crystal, symmetry, system, functional, remark, result
monoclinic AgAu2TeSe3I, "Cm, monoclinic", -1.5% uniaxial strain along [001], r2SCAN meta-GGA, -, "energy relative to the unstrained cell 0.136 meV/atom; uniaxial stress, positive in tension -0.094 GPa"
rhombohedral alite (C3S), -, -3.6% biaxial strain in the (10-10) plane, r2SCAN meta-GGA, -, "energy relative to the unstrained cell 23.08 meV/atom; mean in-plane stress, positive in tension -7.901 GPa"
rhombohedral LiSc2TaO6 (lithium scandium tantalum oxide), "R3, rhombohedral", +1.5% biaxial strain in the (0001) plane, optPBE-vdW, -, "energy relative to the unstrained cell 4.618 meV/atom; mean in-plane stress, positive in tension 4.394 GPa"
rhombohedral magnesium carbodiimide, "R-3m, rhombohedral", -1% biaxial strain in the (11-20) plane, PET-MAD-S 1.6 (machine-learned potential), -, "energy relative to the unstrained cell 1.999 meV/atom; mean in-plane stress, positive in tension -2.977 GPa"
tetragonal CdZnSe2 (cadmium zinc selenide), "P-4m2, tetragonal", +1% biaxial strain in the (001) plane, Stillinger-Weber (force field), -, "energy relative to the unstrained cell 1.614 meV/atom; mean in-plane stress, positive in tension 1.016 GPa"
ZnTe, F-43m, +1.5% biaxial strain in the (111) plane, Stillinger-Weber (force field), -, "energy relative to the unstrained cell 3.505 meV/atom; mean in-plane stress, positive in tension 1.341 GPa"
rhombohedral ZnIn2SnO6 (zinc indium tin oxide), "R3, rhombohedral", +2.4% uniaxial strain along [0001], MACE-MPA-0 (machine-learned potential), -, "energy relative to the unstrained cell 3.315 meV/atom; uniaxial stress, positive in tension 3.530 GPa"
WMoSn, I4/mmm, -0.5% biaxial strain in the (001) plane, CHGNet 0.3.0 (machine-learned potential), doubtful: it relaxed to a cell whose proportions differ from the given one's by over 8%, "energy relative to the unstrained cell 0.340 meV/atom; mean in-plane stress, positive in tension -0.555 GPa"
CaCu2SiS4, I-42m, +0.8% uniaxial strain along [100], BLYP, -, "energy relative to the unstrained cell 0.176 meV/atom; uniaxial stress, positive in tension 0.357 GPa"
γ-gallium monoselenide, -, "+1.6% uniaxial strain along [11-20], other dimensions held", r2SCAN+D3(BJ), -, "energy relative to the unstrained cell 1.984 meV/atom; uniaxial stress, positive in tension 1.589 GPa"
rhombohedral Nb-V-Al compound Nb2V3Al, "R-3m, rhombohedral", -2.4% biaxial strain in the (11-20) plane, PET-OMAD-S (machine-learned potential), -, "energy relative to the unstrained cell 12.21 meV/atom; mean in-plane stress, positive in tension -5.685 GPa"
SrTa2O6, C2/m, +3.6% shear strain between [100] and [010], r2SCAN meta-GGA, -, energy relative to the unstrained cell 2.893 meV/atom; shear stress 1.753 GPa
InS, Pnnm, "+1.6% biaxial strain in the (001) plane, other dimensions held", GGA-PBEsol, doubtful: it relaxed to a cell whose proportions differ from the given one's by over 8%, "energy relative to the unstrained cell 3.198 meV/atom; mean in-plane stress, positive in tension 1.490 GPa"
ScAlN2, C2/m, -1% uniaxial strain along [100], PET-OMAD-S (machine-learned potential), -, "energy relative to the unstrained cell 1.358 meV/atom; uniaxial stress, positive in tension -4.426 GPa"
tetragonal CuZn2GaTe4 (copper zinc gallium telluride), "I-42m, tetragonal", +0.8% biaxial strain in the (100) plane, GGA-PBEsol, -, "energy relative to the unstrained cell 0.746 meV/atom; mean in-plane stress, positive in tension 0.543 GPa"
SrLi2GeS2Se2, C2, "+2% biaxial strain in the (001) plane, other dimensions held", MS0, -, "energy relative to the unstrained cell 5.265 meV/atom; mean in-plane stress, positive in tension 1.942 GPa"